Task: estimate the DFT-r2SCAN result for MgZnO₂ (P3m1) (remark: doubtful: it includes the strain energy of another functional's geometry).
Answer: enthalpy of formation -2.3 eV atom⁻¹

Task: estimate the rev-vdW-DF2 result for MnVN₂Br₂ (P6̄m2) (biaxial ε_∥ = +0.75%, (0001) plane).
Answer: strain along the (0001) plane normal -0.560 %

Experimentally, unstrained BaTiO3 (tetragonal, P4mm) has a smallest direct gap of 3.05 eV (single crystal, 298 K, from k^2 extrapolation, optical absorption edge).
Task: estimate the DFT-PBE result for tetragonal BaTiO3 (P4mm) (+0.8% biaxial strain in the (110) plane).
Answer: computed smallest direct gap 2.359 eV

Experimentally, unstrained CdSnO3 (perovskite) has a band gap of 3.0 eV.
Task: estimate the HSE06@PBE result for cadmium metastannate (C2/m) (biaxial ε_∥ = -1%, (010) plane).
Answer: computed energy gap 2.1 eV

Task: estimate the DFT-PBEsol result for cubic barium chloride (Fm3̄m) ([001] axis strained uniaxially by +1.5%).
Answer: lowest Γ-point phonon frequency excluding acoustic modes (imaginary reported as negative) 128.5 cm⁻¹ and average high-frequency dielectric constant 3.020

Q: What does HSE06@PBE give for a 2D form of Sb₄Se₃Te₃ (+1.5% in-plane biaxial strain)?
A: The computed smallest direct gap is 0.881 eV.

Q: What does PET-OMAD-S+D3(BJ) (machine-learned potential) give for In2SeS (P3m1) (at 3 GPa) (remark: without LO-TO splitting)?
A: The top zone-centre optical mode is 308 cm⁻¹.

Q: What does PET-MAD-S 1.6 (machine-learned potential) give for YSc₄N₅ (I4/m) (biaxial ε_∥ = -1%, (110) plane)?
A: The volume is 12 Å3/atom.

Q: What does DFT (LDA) give for GeSi₅C₆ (P3m1) (in the SnSi₅C₆ lattice)?
A: The directional harmonic mean hole mass ⟨1/m_h*⟩⁻¹ is 0.586 m0.

Q: What does DFT-PBE give for Ru₃Co₅Si₈ (Cm)?
A: The volume is 12 Å3/atom.

Q: What does DFT-PBE give for MnNiGa₂ (Fm3̄m) (remark: doubtful)?
A: The density of states within about 0.2 eV of the Fermi energy is 0.640 states/eV per atom.

Q: What does DFT-PBEsol give for CaTiCd₄Sb₄ (P2/m) ([010] axis strained uniaxially by -2.4%)?
A: The net spin moment is 0.2 μB/atom.